1. barium strontium arsenide BaSr5As4 (C2/m): r2SCAN+rVV10 shortest Sr–As bond length 3.05 angstrom, shortest Ba–As bond length 3.29 angstrom
2. rubidium neptunium hafnium sulfide Rb4Np3HfS8 (R-3m): r2SCAN+rVV10 shortest Hf–S bond length 2.62 angstrom, shortest Np–S bond length 2.80 angstrom, shortest Rb–S bond length 3.26 angstrom
3. cesium silver cadmium chloride Cs3Ag2CdCl9 (P-3m1): r2SCAN+rVV10 shortest Ag–Cl bond length 2.54 angstrom, shortest Cd–Cl bond length 2.59 angstrom, shortest Cs–Cl bond length 3.62 angstrom
4. V2MnCoIr2Ga2 (P-4m2): r2SCAN shortest Co–Ga bond length 2.55 angstrom, shortest Ir–Ga bond length 2.55 angstrom, shortest V–Ir bond length 2.58 angstrom, shortest V–Mn bond length 2.58 angstrom
5. manganese palladium telluride MnPd6Te (P4/mmm): r2SCAN shortest Mn–Pd bond length 2.77 angstrom, distance between nearest palladium atoms 2.77 angstrom, shortest Pd–Te bond length 2.81 angstrom
6. Ba3Zn2As2P2 (C2/m): r2SCAN+rVV10 distance between nearest arsenic atoms 2.46 angstrom, shortest Zn–P bond length 2.47 angstrom, shortest Ba–P bond length 3.15 angstrom
7. lanthanum gold antimonide LaAuSb2 (P4/nmm): r2SCAN+rVV10 shortest Au–Sb bond length 2.84 angstrom, distance between nearest antimony atoms 3.14 angstrom, shortest La–Sb bond length 3.27 angstrom
8. cadmium manganese neptunium oxide Cd2MnNpO6 (R-3): r2SCAN+U shortest Np–O bond length 2.09 angstrom, shortest Mn–O bond length 2.14 angstrom, shortest Cd–O bond length 2.19 angstrom
9. ScAu4Zn3 (P4/mmm): r2SCAN shortest Au–Zn bond length 2.74 angstrom, shortest Sc–Au bond length 2.83 angstrom
10. potassium sodium ruthenium bromide KNaRuBr6 (P312): r2SCAN+rVV10 shortest Ru–Br bond length 2.49 angstrom, shortest Na–Br bond length 2.89 angstrom, shortest K–Br bond length 3.21 angstrom
11. Cu3ZrSe4 (Amm2): r2SCAN shortest Cu–Se bond length 2.36 angstrom, shortest Zr–Se bond length 2.62 angstrom
12. potassium barium niobium oxide K2BaNb2O7 (I4/mmm): r2SCAN shortest Nb–O bond length 1.83 angstrom, shortest K–O bond length 2.73 angstrom, shortest Ba–O bond length 2.85 angstrom
13. intermetallic CaRuGa2 (Pnma): r2SCAN shortest Ru–Ga bond length 2.53 angstrom, shortest Ca–Ru bond length 2.87 angstrom
14. Ba2MgTeO6 (Fm-3m): r2SCAN shortest Te–O bond length 1.94 angstrom, shortest Mg–O bond length 2.13 angstrom, shortest Ba–O bond length 2.88 angstrom
15. intermetallic V2RuRh3 (P2/m): r2SCAN shortest V–Rh bond length 2.61 angstrom, shortest V–Ru bond length 2.62 angstrom
16. rubidium lead uranium sulfide Rb2PbU3S8 (R3m): r2SCAN+rVV10 shortest U–S bond length 2.63 angstrom, shortest Pb–S bond length 2.71 angstrom, shortest Rb–S bond length 3.14 angstrom
17. garnet-type Co3Al2Si3O12: r2SCAN+U shortest Si–O bond length 1.64 angstrom, shortest Al–O bond length 1.89 angstrom, shortest Co–O bond length 2.21 angstrom
18. lanthanum palladium gold arsenide La2Pd4AuAs3 (P-4m2): r2SCAN shortest Pd–As bond length 2.42 angstrom, shortest Pd–Au bond length 2.62 angstrom, shortest La–Pd bond length 3.34 angstrom
19. intermetallic La6ZnGa3 (P21/m): r2SCAN shortest La–Ga bond length 3.07 angstrom, distance between nearest lanthanum atoms 3.07 angstrom, shortest La–Zn bond length 3.08 angstrom
20. Pd8Sn2As (P4/mmm): r2SCAN shortest Pd–As bond length 2.51 angstrom, shortest Pd–Sn bond length 2.82 angstrom, distance between nearest palladium atoms 2.83 angstrom
21. intermetallic LaPdPtIn (P-3m1): r2SCAN shortest Pd–In bond length 2.77 angstrom, shortest Pt–In bond length 2.80 angstrom, shortest La–Pt bond length 3.07 angstrom
22. yttrium palladium fluoride YPdF5 (P-1): r2SCAN shortest Pd–F bond length 1.97 angstrom, shortest Y–F bond length 2.16 angstrom
23. sodium vanadium chloride Na5VCl8 (Cmmm): r2SCAN+U+rVV10 shortest V–Cl bond length 2.38 angstrom, shortest Na–Cl bond length 2.72 angstrom
24. titanium manganese ruthenium antimonide TiMnRuSb (F-43m): r2SCAN shortest Mn–Sb bond length 2.66 angstrom, shortest Ti–Mn bond length 2.66 angstrom, shortest Ti–Ru bond length 2.66 angstrom